{"compound": "(101) surface of α-cristobalite SiO2 with a single-silanol density of 4.9 nm⁻²", "system": "C atom (in C3H9NSi; bonded to 3 H and Si) of the adsorbed product of the step O-SiMe2(NMe2)* + H → O-SiMe(NMe2)* + CH4 (earlier: SiMe2(NMe2)2 binds at O-H and loses NMe2 as HNMe2), surface coverage 0.61 nm⁻²", "method": "PBEsol ΔSCF on r2SCAN+rVV10 geometries", "remark": "not checked against measurements; the product may have lower forms", "carbon 1s core-level shift (CLS) vs. the C atom with 3 H and one Si as nearest neighbours in the free SiMe2(NMe2)2 molecule [eV]": 0.30}
{"compound": "bare Ru(0001) surface", "system": "C atom (in C11H13Hf; bonded to H, 2 C and Hf, and to Ru of the surface; one of 2 alike) of reacted HfCp2Me2 (split into C11H13Hf (on Ru) and CH3 (on Ru)), surface coverage 0.99 nm⁻²", "method": "PBEsol ΔSCF on r2SCAN+rVV10 geometries", "remark": "not checked against measurements; other products may be lower", "core-level C 1s binding-energy shift (relative to C bonded to H, 2 C and Hf in gaseous HfCp2Me2, after adding the adsorbate-free surface's work function) [eV]": -0.33}
{"compound": "amorphous Al2O3 with 7.2 OH per nm²", "system": "C atom (in C8H25MoN4; bonded to 3 H and N; one of 8 alike) of reacted Mo(NMe2)4 (turned into C8H25MoN4 (with H from the slab, on O)), coverage 0.90 per nm²", "method": "PBEsol ΔSCF on r2SCAN+rVV10 geometries", "remark": "not checked against measurements; one small patch, and a learned potential made the glass; the surface is metastable, as it has a lower form; other products may be lower", "core-level C 1s binding-energy shift (relative to C bonded to 3 H and N in gaseous Mo(NMe2)4) [eV]": 0.60}
{"compound": "hydroxylated monoclinic HfO2(-111), with 2.3 terminal OH and 2.3 bridging OH per nm²", "system": "C atom (in C3H5O2; bonded to 3 H and C) of reacted EtCOOH (split into C3H5O2 (on Hf) and H (on O)), coverage 0.76 per nm²", "method": "PBEsol ΔSCF on r2SCAN+rVV10 geometries", "remark": "not checked against measurements; other products may be lower", "core-level C 1s binding-energy shift (relative to C bonded to 3 H and C in gaseous EtCOOH) [eV]": -0.69}
{"compound": "bare Si(100), with buckled dimers (p(2×2))", "system": "C atom (bonded to 2 O and C, and to Si of the surface) of intact adsorbed EtCOOH, coverage 0.85 per nm²", "method": "PBEsol ΔSCF on r2SCAN+rVV10 geometries", "remark": "not checked against measurements", "core-level C 1s binding-energy shift (relative to C bonded to 2 O and C in gaseous EtCOOH) [eV]": -3.22}
{"compound": "bare Mo(110) surface", "system": "C atom (in CH3; bonded to 3 H, and to 3 Mo of the surface) of the adsorbed product of the step SiMe3* → SiMe2* + Me* (earlier: SiMe3(NMe2) dissociates at its bond to NMe2), surface coverage 0.89 nm⁻²", "method": "PBEsol ΔSCF on r2SCAN+rVV10 geometries", "remark": "not checked against measurements; the product may have lower forms", "C 1s binding energy plus the adsorbate-free surface's work function, minus the 1s binding energy of C bonded to 3 H and one Si in gas-phase Me3SiNMe2 [eV]": -0.64}